Within GGA-PBEsol, Lu at the Y position in hexagonal Y₃Ge₅ (space group P6̄2c, hexagonal) (1 in every 12 substituted) is found to have a mean density of states in a window of roughly ±0.4 eV centred on EF of 0.307 states/eV per atom.

Within GGA-PBEsol, Al₂PtCo₂IrMn₂ (space group P4̄m2, tetragonal) is found to have an a of 4.156 Å and a c-axis lattice parameter of 5.860 Å.

Within HISS, Sn₂Si₅C(010) (space group Cm, monoclinic) (film 3.9 angstroms in thickness) (remark: doubtful: this k-mesh is coarse for a metal) is found to have a conduction band minimum below the vacuum level of 4.14 eV.

Co₂Y₇Te₂ (space group Imm2, orthorhombic) was studied in r²SCAN, where its atomic volume equals 26.3 Å3/atom.